| formula | system | method | remark | result |
|---|---|---|---|---|
| Ge dangling bond with two Ge and one Si back-bond near the SiO$_{2}$/Si$_{0.25}$Ge$_{0.75}$(001) interface, the Si$_{0.25}$Ge$_{0.75}$ relaxed | 0.5 Å into the Si0.25Ge0.75 from interface 2, total charge 0, reaction: Ge• + HF → Ge-F + H | r2SCAN meta-GGA | one path at one site in one model; not checked against measurements | E$_{IS}$ relative to neutral DB + HF(g) -0.27 eV; E$_{FS}$ relative to neutral DB + HF(g) 1.16 eV; reaction energy at infinite separation of reactants and products 1.22 eV |
| silicon dangling bond with two Si neighbors and one O neighbor, near the interface between Si(001) and HfSiO$_{4}$ | 0.7 Å into the Si from interface 1, the upper (001) face of Si against HfSiO4, total charge 0, reaction: Si• + HF → Si-F + H | r2SCAN+rVV10 | one path at one site in one model; the released atom ends up bonded, not free; not checked against measurements | E$_{IS}$ relative to neutral DB + HF(g) -0.49 eV; TS energy referenced to the separated reactants, neutral dangling bond and gas-phase HF 0.48 eV; E$_{FS}$ relative to neutral DB + HF(g) -1.34 eV |
| triply O-backbonded Ge dangling bond near the interface of nitrogen-incorporated GeO$_{2}$ on Ge(001) | 5.1 Å into the amorphous GeO2 from interface 1, total charge 0, reaction: Ge• + HF → Ge-F + H | RPBE | one path at one site in one model; the released atom ends up bonded, not free; not checked against measurements | E$_{IS}$ relative to neutral DB + HF(g) 0.07 eV; TS energy referenced to the separated reactants, neutral dangling bond and gas-phase HF 1.76 eV; E$_{FS}$ relative to neutral DB + HF(g) 0.19 eV |